ErMn2 (space group P63/mmc), (0001) surface, ending in half a plane of Mn over Er by r2SCAN → tensile surface stress averaged over directions 1.3 N/m
LaPdAs2 (space group Cmcm), (110) surface, La-terminated, with As beneath by r2SCAN → tensile surface stress averaged over directions 1.9 N/m